{"compound": "gas-phase reaction MoCl5(NiPr2) → MoCl5 + NiPr2", "method": "a collision-limit estimate on PBE0-D3(BJ)", "remark": "not checked against measurements", "common logarithm of an upper bound on the high-pressure-limit rate constant in s⁻¹ at 200 °C": 9.4, "common logarithm of an upper bound on the high-pressure-limit rate constant in s⁻¹ at 300 °C": 11.3, "common logarithm of an upper bound on the high-pressure-limit rate constant in s⁻¹ at 400 °C": 12.6}
{"compound": "the gas-phase dissociative ionization e⁻ + TaCl2(NH2) → TaCl2 + NH2⁺ + 2 e⁻", "method": "B2GP-PLYP-D3(BJ)//ωB97X-D3(BJ)", "remark": "not checked against measurements; a ground state's spin is unsure", "thermochemical threshold at 0 K [eV]": 15.56}